Simulation summary

Task: estimate the r2SCAN result for the 197Au Mössbauer parameters of InAuS2 [P2/c, #13].
Answer: gold quadrupole splitting Δ -4.59 mm/s, gold electric field gradient (Vzz) -43.3 ×10²¹ V/m² and η of the EFG at Au 0.01

Q: What does r2SCAN with HSE06 band edges give for N_O in Ba2InNbO6 (barium indium niobate) [Fm-3m, #225] (defect formation energy minimized over growth conditions) (remark: further charges may be stable)?
A: The formation energy (charge +3, Fermi level at VBM) is -1.42 eV, the formation energy (charge +2, Fermi level at VBM) is -0.50 eV and the formation energy (charge +1, Fermi level at VBM) is 1.20 eV.

Q: What does HSE06 + SOC give for Si0.875Sn0.125/Si0.34375Ge0.5625Sn0.09375 on Ge(001) (remark: the electron barrier from the first layer into the second missed its lab check)?
A: The VBM of the first layer relative to the second layer is -0.290 eV and the calculated Eg(first layer) is 0.733 eV.

Task: estimate the r2SCAN result for the 193Ir Mössbauer parameters of CuIrZr2 [Pmc2_1, #26].
Answer: iridium quadrupole splitting Δ 3.86 mm/s, iridium electric field gradient (Vzz) 24.9 ×10²¹ V/m² and η of the EFG at Ir 0.17

Task: estimate the r2SCAN result for the 193Ir Mössbauer parameters of IrMgBaSi [P4/nmm, #129].
Answer: iridium quadrupole splitting Δ 2.05 mm/s, iridium electric field gradient (Vzz) 13.3 ×10²¹ V/m² and η of the EFG at Ir 0.00

Task: estimate the r2SCAN result for Sn2In3PtCa3 [P-62m, #189].
Answer: platinum electric field gradient (Vzz) 5.17 ×10²¹ V/m² and η of the EFG at Pt 0.00

Task: estimate the r2SCAN+rVV10 and r2SCAN result for Bi2O2Se [C2/c].
Answer: polaronic hole mass 1.9 m0

Q: What does r2SCAN+rVV10 with HSE06 band edges give for NaMgAs(001) [P4/nmm] on top of PbSe(100) [Fm-3m] (remark: this method missed its lab check)?
A: The CBM of the film relative to the substrate is 1.25 eV.

Task: estimate the r2SCAN result for IrRhY2B2N2 [P-4m2, #115].
Answer: iridium electric field gradient (Vzz) 41.4 ×10²¹ V/m² and η of the EFG at Ir 0.00

Q: What does r2SCAN give for WCaBa2N4 [Fddd, #70] (at T = 300 K)?
A: The four-phonon scattering as a percentage of all scattering of heat-carrying phonons is 23.

Q: What does HSE06 give for N on O's site next to Sr on Zr's site in monoclinic ZrO2 [P21/c]?
A: The complex binding energy (> 0 is attractive) for (N_O-Sr_Zr)^3+ formed from N_O^4+ + Sr_Zr^- is 2.56 eV, the complex binding energy (> 0 is attractive) for (N_O-Sr_Zr)^2+ formed from N_O^4+ + Sr_Zr^2- is 2.37 eV, the complex binding energy (> 0 is attractive) for (N_O-Sr_Zr)^- formed from N_O^+ + Sr_Zr^2- is 0.98 eV and the complex binding energy (> 0 is attractive) for (N_O-Sr_Zr)^3- formed from N_O^- + Sr_Zr^2- is -0.67 eV.

Task: estimate the r2SCAN result for ZnCo2V2 [P4/mbm, #127] (remark: The state that began with all its spins parallel has lost its moments, and lies 11 meV per spin above this order in r2SCAN, which is far less than parallel spins do in the model. So its spins don't follow the model, and none of these values can be relied on).
Answer: mean spins by Hirshfeld partitioning (Co) 0.74 μB

Task: estimate the HSE06 result for Sb on Te's site in TeSe2 [R-3m] (remark: further charges may be stable).
Answer: transition level (−/+) above Ev 0.29 eV and transition level (−/+) below Ec 0.12 eV

Q: What does r2SCAN give for ZnLa4N2 [Cmcm, #63]?
A: The plasma frequency is 1.64 eV, the rms band velocity at the Fermi level is 1.95 ×10⁵ m/s, the ρ0λ product is 38.2 ×10⁻¹⁶ Ω m², the smallest intraband plasma frequency is 1.11 eV, the maximum plasma energy ħω_p is 1.87 eV and the product of resistivity and electron mean free path along the most favourable axis is 30.1 ×10⁻¹⁶ Ω m².

Task: estimate the r2SCAN + SOC result for hole-type charge carriers in ordered Ba1.5Sr0.5Sn [Ibam, #72] (remark: The undoped crystal's own electrons and holes change the coefficient by 10 μV/K or more up to 10¹⁸ per cm³ at 300 K, up to 10¹⁹ at 600 K and up to 10²⁰ at 900 K, and the second set's often at heavier doping and lower temperature too. Those values hang on the gap, and on giving electrons and holes the same relaxation time. r2SCAN usually makes a gap too narrow).
Answer: Seebeck coefficient α for a doping density of 1e+18/cm³ at 900 K 14 uV/K and Seebeck coefficient α for a doping density of 1e+19/cm³ at 900 K 55 uV/K

Q: What does r2SCAN give for the 197Au Mössbauer spectrum of Ti2PdAu2 [Cmcm]?
A: The gold quadrupole splitting Δ is -1.36 mm/s, the gold electric field gradient (Vzz) is -12.8 ×10²¹ V/m² and the η of the EFG at Au is 0.07.

Task: estimate the revTPSS result for Cu2Sb (dicopper antimonide) [P4/nmm, #129].
Answer: a 3.933 Å and unit cell dimension c 6.073 Å
Measurements on it find a = 4, c = 6.092 Å (tetragonal).

Q: What does r2SCAN give for RuMn3Nb2 [C2, #5]?
A: The distance between nearest manganese atoms is 2.43 Å, the Mn–Ru nearest-neighbor distance is 2.51 Å and the Nb–Ru nearest-neighbor distance is 2.83 Å.

Task: estimate the r2SCAN + SOC result for LiNbO3-type FeScO3 [R3c].
Answer: Fe orbital moment for magnetization along the c axis 0.016 μB and Fe orbital magnetic moment (spin quantization axis along a) 0.016 μB

Q: What does r2SCAN + SOC give for ordered Mg0.2Zn0.8Te [P3m1, #156]?
A: The intrinsic c-axis thermopower at 900 K is -795 uV/K.

Task: estimate the r2SCAN result for CuCa2 [C2/m, #12].
Answer: ρλ along the worst axis 29.2 ×10⁻¹⁶ Ω m²

Task: estimate the r2SCAN + SOC result for n-type carriers in ordered MoTe0.5SeS0.5 [P3m1, #156] (remark: The undoped crystal's own electrons and holes change the coefficient by 10 μV/K or more up to 10²⁰ per cm³ at 300 K, up to 10²⁰ at 600 K and up to 10²⁰ at 900 K, and the second set's often at heavier doping and lower temperature too. Those values, of which some even have their sign reversed, hang on the overlap, and on giving electrons and holes the same relaxation time. r2SCAN can close a real gap. HSE06 gives these bands no gap).
Answer: Seebeck coefficient α for a doping density of 1e+19/cm³ at 600 K 7 uV/K and Seebeck coefficient α for a doping density of 1e+21/cm³ at 600 K -19 uV/K

Task: estimate the r2SCAN shifted to the HSE06 gap result for TcK2N3 [Cmcm, #63].
Answer: RI at 589 nm 2.29

Q: What does r2SCAN give for Pt2Rh3Nb3 [Pmmm, #47]?
A: The platinum electric field gradient (Vzz) is 4.78 ×10²¹ V/m² and the η of the EFG at Pt is 0.63.